compound & symmetry & system & functional & electronic density of states near the Fermi level (within about 0.2 eV) [states/eV per atom] \\
\hline
YIrSi (010) & Pnma & 4.2 Å film & HSEsol & 0.484 \\